aqueous half-reaction [MnF4(H2O)2]⁻ + e⁻ ⇌ [MnF4]²⁻ + 2 H2O
functional: ωB97M-V/SMD//B3LYP-D4 with no outer waters and a literature proton hydration energy
remark: this method missed its lab check; the method's mean absolute error on like measurements is 0.49 V
standard reduction potential vs SHE: 0.13 V

titanium trialuminide (TiAl$_{3}$) in I4/mmm, #139, Sn atom occupying an Al lattice site, the lowest of the inequivalent sites
functional: PBEsol on r2SCAN geometries
remark: not checked against measurements
solution energy (against bulk Sn and bulk Al): 0.25 eV

amorphous Si$_{3}$N$_{4}$ terminated with 4.3 F atoms and 4.3 NH groups per nm², etch step (*N)SiF3 + HF(g) + HF(g) → *NH + HF(g) + SiF4(g) (HF breaking the last Si-N back bond, with a second HF as the proton's relay; once the site has reacted with 2 HF), at the Si that starts bonded to F at 1.57, F at 1.57, F at 1.58 and N at 1.68 Å, whose 1.68 Å bond breaks, 1.16 nm² cell
functional: HSE06-D3(BJ)//r2SCAN+rVV10
remark: r2SCAN+rVV10 missed its lab check on barriers; a higher saddle may lie on the way; a lower adsorbed state, with the proton already passed, may exist; its edge-sharing tetrahedra may be unusually reactive; one patch of a glass that a learned potential made; one site of one small amorphous model; the reference surface relaxed to a lower form; the surface is metastable, as it has a lower form
activation barrier (from the adsorbed state): 1.12 eV

aqueous conversion of [Fe(C4H4O6)(H2O)3] (octahedral, quintet, ligand bound by 1 alcohol OH and 2 carboxyl O, protonated at alcohol O and coordinated alcohol O) to [Fe(C4H4O6)(H2O)4] (octahedral, quintet, ligand bound by 2 carboxyl O, protonated at alcohol O ×2), balanced by liquid water; ligand, in any protonation state: L-tartrate
functional: r2SCAN-D4/SMD//B3LYP-D4 with no outer waters
remark: not checked against measurements
standard Gibbs energy change at 25 °C: 3.2 kJ/mol

dinickel silicide (Ni$_{2}$Si) in Pnma, #62, O trapped at a vacancy of Ni, the lowest of the inequivalent Ni sites
functional: PBEsol on rescaled r2SCAN geometries
remark: not checked against measurements; includes the vacancy's move to another kind of site
log10 of the vacancies per host atom needed to trap half of the O (100 °C): -14.3
log10 of the vacancies per host atom needed to trap half of the O (400 °C): -8.3
log10 of the vacancies per host atom needed to trap half of the O (800 °C): -5.4

dissociation of rearranged CCl$_{2}$Br$_{2}$⁺ into CCl$_{2}$Br⁺ and Br in the gas phase
functional: ωB97M-V//ωB97X-D3(BJ)
remark: not checked against measurements; the ion is at best metastable
dissociation energy at 0 K: -0.06 eV

rutile magnesium fluoride in P4$_{2}$/mnm, #136, Zn interstitial defect
functional: DD-RSH-CAM
remark: a further charge may be stable; a lower state may be missing; the guest may have taken a host atom's site; this method missed its lab check
highest stable charge: 2 e

complexation reaction [Bi(NH$_{3}$)$_{2}$(H$_{2}$O)$_{6}$]³⁺ + NH$_{3}$ = [Bi(NH$_{3}$)$_{3}$(H$_{2}$O)$_{3}$]³⁺ + 3 H$_{2}$O in water
functional: PBE0-D3(BJ)/SMD//B3LYP-D4 with 12 explicit outer waters
remark: the same calculation in ωB97M-V/SMD missed its lab check; the method's mean absolute error on like measurements is 2.2 log units
log10 of the binding constant at 25 °C: 2.0